TiPd₆Zn₅ (space group P2/m) | r2SCAN | plasma frequency 3.62 eV | rms Fermi velocity 4.67 ×10⁵ m/s | resistivity times mean free path 19.6 ×10⁻¹⁶ Ω m² | lowest plasma frequency 2.79 eV | highest plasma frequency 4.64 eV | resistivity times mean free path along best axis 12.9 ×10⁻¹⁶ Ω m²
Sr₂Pd₁₂P₇ (space group P-3) | r2SCAN | plasma frequency 2.54 eV | rms Fermi velocity 2.69 ×10⁵ m/s | resistivity times mean free path 22.5 ×10⁻¹⁶ Ω m² | lowest plasma frequency 2.21 eV | highest plasma frequency 3.09 eV | resistivity times mean free path along best axis 16.5 ×10⁻¹⁶ Ω m²
Mg₃Zr₂NbN₆ (space group C2/m) | r2SCAN | plasma frequency 3.09 eV | rms Fermi velocity 4.87 ×10⁵ m/s | resistivity times mean free path 26.1 ×10⁻¹⁶ Ω m² | lowest plasma frequency 2.25 eV | highest plasma frequency 3.95 eV | resistivity times mean free path along best axis 16.8 ×10⁻¹⁶ Ω m²
Li₄RuPdGa₂ (space group P-4m2) | r2SCAN | plasma frequency 4.97 eV | rms Fermi velocity 6.46 ×10⁵ m/s | resistivity times mean free path 13.4 ×10⁻¹⁶ Ω m² | lowest plasma frequency 4.54 eV | highest plasma frequency 5.17 eV | resistivity times mean free path along best axis 12.1 ×10⁻¹⁶ Ω m²
MgRh₆Ge₃P (space group P-6m2) | r2SCAN | plasma frequency 3.35 eV | rms Fermi velocity 4.12 ×10⁵ m/s | resistivity times mean free path 19.1 ×10⁻¹⁶ Ω m² | lowest plasma frequency 3.09 eV | highest plasma frequency 3.48 eV | resistivity times mean free path along best axis 18.2 ×10⁻¹⁶ Ω m²
YNiPd2Ga4 (space group R-3m) | r2SCAN | plasma frequency 5.22 eV | rms Fermi velocity 6.56 ×10⁵ m/s | resistivity times mean free path 12.6 ×10⁻¹⁶ Ω m² | lowest plasma frequency 3.28 eV | highest plasma frequency 5.95 eV | resistivity times mean free path along best axis 9.93 ×10⁻¹⁶ Ω m²
Sr₂CuAu₆Al (space group C2/m) | r2SCAN | plasma frequency 4.13 eV | rms Fermi velocity 6.57 ×10⁵ m/s | resistivity times mean free path 20.0 ×10⁻¹⁶ Ω m² | lowest plasma frequency 3.42 eV | highest plasma frequency 4.49 eV | resistivity times mean free path along best axis 17.4 ×10⁻¹⁶ Ω m²
Ba₂CaPt₄In₃ (space group P-4m2) | r2SCAN | plasma frequency 3.74 eV | rms Fermi velocity 4.86 ×10⁵ m/s | resistivity times mean free path 18.7 ×10⁻¹⁶ Ω m² | lowest plasma frequency 3.21 eV | highest plasma frequency 3.97 eV | resistivity times mean free path along best axis 16.6 ×10⁻¹⁶ Ω m²